compound; system; method; remark; result
amorphous In-Ga-Zn oxide (In:Ga:Zn = 4:1:1); "In atom (bonded to 5 O; to 6 O without the defect; 2.19 Å from the defect) at an O vacancy (charge 0; the missing O was bonded to 4 In; nearest metals In at 1.6 Å, In at 2.0 Å, In at 2.2 Å, In at 2.6 Å and Ga at 3.7 Å)"; r2SCAN; "such values missed their lab check, which had only other elements; a learned potential made the glass; it may ionize in a larger cell"; "C_Q(¹¹⁵In) 95 MHz; quadrupole asymmetry parameter η 0.87"
ScCp adsorbed on Al/Sc-terminated Al3Sc(111); -; r²SCAN+rVV10//rev-vdW-DF2; the same calculation in rev-vdW-DF2 missed its lab check; formation energy relative to Sc(s), CH4(g) and H2(g) 4.06 eV
amorphous InGaZnO4; "O atom (of a hydroxyl; neighbours Ga at 1.90 Å (which has 4 O), In at 2.29 Å (5 O); H at 0.985 Å; 0.98 Å from the defect) at interstitial H (charge +1; as a hydroxyl; nearest metals Ga at 2.4 Å, Zn at 2.5 Å, In at 2.7 Å, Ga at 2.8 Å and In at 3.1 Å)"; LAK on r²SCAN geometries; "such values missed their lab check; a learned potential made the glass"; "¹⁷O quadrupole coupling C_Q (eQV_zz/h) 5.85 MHz; quadrupole asymmetry parameter η 0.64"
tetragonal P42/nmc Hf0.5Zr0.5O2 with La substituting 6.25% of the cation sites and charge-compensating vacancies on 1.56% of the O sites; in-plane lattice fixed to the polar phase's (111) plane at +2% biaxial strain, most stable orientation of this phase, one Hf15Zr15La2O63 special quasirandom structure; HSE06 on r²SCAN+rVV10 geometries; "not checked against measurements; the tetragonal cell is distorted, and is tetragonal only on average"; "highest occupied energy level vs. that of the ferroelectric Pca2_1 film, aligned on the anions 0.06 eV; E_CBM − E_CBM(polar Pca21 film), aligned at the anions 0.31 eV"